Computed values

formula  symmetry  case  functional  IP [eV]  measured
InAlN2(11-20) slab  P3m1, trigonal  8.3 Å film  HSE06@PBE  6.14  -
SnSi2Ge3(100) slab  Pmn2_1, orthorhombic  8.1 Å film, hydrogen-capped  HSE06  4.95  -
GaAs  -  (110)-oriented film, about 8 Å thick, with P for the outermost As  MS2  5.43  -
wurtzite InSb(11-20) slab  -  6.9 Å film  r2SCAN  5.13  InSb (F-43m): ionisation energy = 4.77 eV
chalcopyrite-type ZnGeP2(110) slab  -  3.9 Å film  PBE  5.72  -
MgTaNbO6(100) slab  P-42_1m, tetragonal  9.5 Å film  PBEsol  8.01  -
KNaTe(001) slab  Pnma, orthorhombic  18.7 Å film  PBEsol+D3(BJ)  3.59  -
wurtzite HgTe  P63mc  (10-10) surface, 8.0 Å film  PBEsol  4.91  HgTe (F-43m): ionisation energy = 5.5 eV (photoelectric threshold)
wurtzite InN(11-20) slab  -  10.7 Å film  r2SCAN  5.42  -
Be3ZnS2Te2(11-20) slab  R3m, rhombohedral  3.8 Å film  HSE06  6.56  -
LiSbTe2(11-20) slab  R-3m, rhombohedral  4.3 Å film  PBEsol  4.58  -
SnSiO4(100) slab  Pmn2_1, orthorhombic  7.4 Å film  PBEsol  6.48  -